[r2SCAN] indium zinc oxide (amorphous, 1 In per 1 Zn), O atom (bonded to 1 In and 3 Zn; 3.23 Å from the defect) at an O vacancy (charge +2; the missing O was bonded to 1 In and 3 Zn; nearest metals Zn at 2.3 Å, Zn at 2.3 Å, Zn at 2.5 Å, In at 2.5 Å and Zn at 3.0 Å) (remark: not checked against measurements; a learned potential made the glass; without the cell's charged background, about 0.2 eV higher per unit of positive charge; with the core hole its sign may differ): O 1s binding energy shift in the initial-state approximation, relative to the O mean in the pristine film = 0.01 eV, initial-state O 1s core-level binding energy shift relative to the same atom in the defect-free structure = 0.16 eV
[r2SCAN] monoclinic hafnium(IV) oxide, F at the O position paired with interstitial N, ground-state configuration in each charge state (remark: the pair may not be bound; the supercell may bias an open shell's anisotropy; not checked against measurements): lowest principal value of the elastic dipole tensor for q = +3, EF = E_VBM (positive = expansive) = 1.7 eV, elastic dipole P_mid (intermediate eigenvalue, positive for outward expansion of the crystal), charge +3, EF = VBM = 11.1 eV, largest principal elastic dipole component, q = +3, Fermi level referenced to and set at the VBM (positive sign for lattice dilation) = 15.0 eV